Crystal & Space group & Theory & Result \\
\hline
Cs3La2YO6 & C2/m & DFT-r2SCAN & energy above hull 9 meV/atom; cohesive energy 5.41 eV/atom; density 5.88 g/cm³ \\
HgZnTe2 & Pmc21 & r²SCAN + SOC & valence spin splitting 0.00 meV; valence spin splitting coefficient α 0.40 eV Å; conduction spin splitting 0.00 meV; conduction spin splitting coefficient α 0.54 eV Å \\
CeBrCl2 & P21/m & DFT-HSE06 & calculated band gap 4.6 eV \\
Sr2PtGa10 & I4/mmm & DFT-r2SCAN & electrons per atom (filled shells, Pt 5d) 8.9; band centre from the Fermi level (filled shells, Pt 5d) -3.98 eV; electrons per atom (filled shells, Ga 4s) 1.1; band centre from the Fermi level (filled shells, Ga 4s) -6.63 eV; electrons per atom (filled shells, Ga 4p) 2.2; band centre from the Fermi level (filled shells, Ga 4p) -3.46 eV \\
Ti2Pd2InAl & P-6m2 & DFT-r2SCAN & bulk modulus 136 GPa \\
Pd4Te & Fdd2 & DFT-r2SCAN & interband ε2 (0.5 eV) 77; interband ε2 (0.75 eV) 59; interband ε2 (1 eV) 45; interband ε2 (1.25 eV) 31; interband ε2 (1.5 eV) 24; interband ε2 (2 eV) 21 \\
C3H4ON2S & P-1 & r²SCAN+rVV10 & distance to the next valence band 0.08 eV \\
YRh2B & P6222 & DFT-r2SCAN & elastic constant (C11) 242 GPa; elastic constant (C12) 128 GPa; elastic constant (C13) 141 GPa; elastic constant (C33) 231 GPa; elastic constant (C44) 44.8 GPa \\